Computed values

crystal; case; theory; remark; result
low-density amorphous InGaZnO4 (5.53 g/cm³); "O atom (bonded to 1 In, 1 Ga and 1 Zn; 2.90 Å from the defect) at an O vacancy holding two H (charge +2; as one H on metal and a hydroxyl; the missing O was bonded to 3 In and 1 Ga; nearest metals Ga at 1.9 Å, In at 2.3 Å, In at 2.4 Å, In at 2.6 Å and In at 3.5 Å)"; LAK on r2SCAN geometries; "such values missed their lab check; a learned potential made the glass; includes a lasting rearrangement of the glass"; nuclear quadrupole coupling constant C_Q of ¹⁷O 5.25 MHz
amorphous In-Ga-Zn-O (In:Ga:Zn = 1:1:4); "O atom (bonded to 2 Ga and 2 Zn; 2.72 Å from the defect) at an O vacancy holding one H (charge +1; as H on metal; the missing O was bonded to 2 Ga and 1 Zn; nearest metals Zn at 1.9 Å, Ga at 1.9 Å, Ga at 1.9 Å, Ga at 3.2 Å and Ga at 3.4 Å)"; r²SCAN; "such values missed their lab check; a learned potential made the glass"; "nuclear quadrupole coupling constant C_Q of ¹⁷O 3.95 MHz; η (EFG) 0.13"
amorphous In-Ga-Zn-O (In:Ga:Zn = 3:1:2); "O atom (bonded to 3 In; 2.78 Å from the defect) at an O vacancy (charge 0; the missing O was bonded to 2 In and 1 Ga; nearest metals In at 1.7 Å, In at 1.9 Å, Ga at 2.3 Å, In at 3.3 Å and In at 3.7 Å)"; LAK on r2SCAN geometries; "such values missed their lab check; a learned potential made the glass; it may ionize in a larger cell"; nuclear quadrupole coupling constant C_Q of ¹⁷O 4.36 MHz
am-Ga2O3; O atom (bonded to 3 Ga at 1.87 to 1.90 Å), non-defective cell, melt-quench realization 2; r²SCAN; "such values missed their lab check; a learned potential made the glass"; "nuclear quadrupole coupling constant C_Q of ¹⁷O 5.60 MHz; η (EFG) 0.14"
amorphous In-Ga-Zn-O (In:Ga:Zn = 1:2:1); "O atom (bonded to 1 In and 2 Ga; 2.65 Å from the defect) at interstitial H (charge +1; as a hydroxyl; nearest metals Ga at 2.5 Å, In at 2.7 Å, Zn at 2.7 Å, In at 2.9 Å and Ga at 2.9 Å)"; HSE06 on r2SCAN geometries; "such values missed their lab check; a learned potential made the glass"; nuclear quadrupole coupling constant C_Q of ¹⁷O 5.00 MHz
amorphous In-Ga-Zn-O (In:Ga:Zn = 4:2:3); "O atom (bonded to 3 In and 1 Zn; 2.98 Å from the defect) at an O vacancy holding one H (charge +1; as H on metal; the missing O was bonded to 3 In; nearest metals In at 2.1 Å, In at 2.2 Å, In at 2.4 Å, In at 3.1 Å and In at 3.2 Å)"; r²SCAN; "such values missed their lab check; a learned potential made the glass; the sign means little, as η is near 1"; "nuclear quadrupole coupling constant C_Q of ¹⁷O 2.52 MHz; η (EFG) 0.96"
amorphous InGaO_x (In/Ga = 2/1); "O atom (bonded to 1 In and 2 Ga; to 2 In and 2 Ga without the defect; 3.82 Å from the defect) at interstitial H (charge -1; as a hydroxyl; nearest metals In at 2.4 Å, In at 2.6 Å, In at 2.7 Å, In at 2.8 Å and Ga at 3.1 Å)"; HSE06 on r2SCAN geometries; "such values missed their lab check; a learned potential made the glass; metals trap two of the electrons, and in HSE06 such forms are almost never as stable as charge +1"; nuclear quadrupole coupling constant C_Q of ¹⁷O 5.06 MHz
amorphous InZnO_x (In/Zn = 1/1); "O atom (bonded to 1 In and 3 Zn; 3.14 Å from the defect) at interstitial H (charge -1; as H on metal; nearest metals Zn at 1.7 Å, Zn at 1.8 Å, In at 2.8 Å, Zn at 2.9 Å and Zn at 3.1 Å)"; HSE06 on r2SCAN geometries; "such values missed their lab check; a learned potential made the glass; usually not the lowest form at this charge"; nuclear quadrupole coupling constant C_Q of ¹⁷O 1.73 MHz
amorphous InGaO_x (In/Ga = 1/5); "O atom (bonded to 1 In and 2 Ga; 3.71 Å from the defect) at an O vacancy (charge +2; the missing O was bonded to 1 In and 3 Ga; nearest metals In at 2.0 Å, Ga at 2.2 Å, Ga at 2.4 Å, Ga at 2.8 Å and Ga at 3.3 Å)"; r²SCAN; "such values missed their lab check; a learned potential made the glass; includes a lasting rearrangement of the glass"; "nuclear quadrupole coupling constant C_Q of ¹⁷O 5.09 MHz; η (EFG) 0.12"
amorphous In-Ga-Zn oxide (In:Ga:Zn = 5:1:3); "O atom (bonded to 2 In and 1 Zn; 2.33 Å from the defect) at an O vacancy (charge 0; the missing O was bonded to 2 In, 1 Ga and 1 Zn; nearest metals In at 1.6 Å, In at 2.0 Å, Zn at 2.5 Å, Ga at 2.8 Å and Zn at 3.6 Å)"; HSE06 on r2SCAN geometries; "such values missed their lab check; a learned potential made the glass; the sign means little, as η is near 1"; nuclear quadrupole coupling constant C_Q of ¹⁷O 3.36 MHz
amorphous In-Ga-Zn-O (In:Ga:Zn = 1:3:2); "O atom (bonded to 1 In, 1 Ga and 2 Zn; 3.97 Å from the defect) at an O vacancy (charge +2; the missing O was bonded to 1 In, 1 Ga and 1 Zn; nearest metals Zn at 2.4 Å, In at 2.9 Å, Ga at 3.2 Å, Ga at 3.3 Å and Ga at 3.4 Å)"; r²SCAN; "such values missed their lab check; a learned potential made the glass"; "nuclear quadrupole coupling constant C_Q of ¹⁷O -2.25 MHz; η (EFG) 0.09"
amorphous In-Ga-Zn-O (In:Ga:Zn = 2:1:1); "O atom (bonded to 3 In and 1 Zn; 3.30 Å from the defect) at an O vacancy (charge +2; the missing O was bonded to 2 In, 1 Ga and 1 Zn; nearest metals Zn at 2.2 Å, Ga at 2.4 Å, In at 2.4 Å, In at 2.6 Å and Zn at 3.5 Å)"; LAK on r2SCAN geometries; "such values missed their lab check; a learned potential made the glass"; nuclear quadrupole coupling constant C_Q of ¹⁷O -2.05 MHz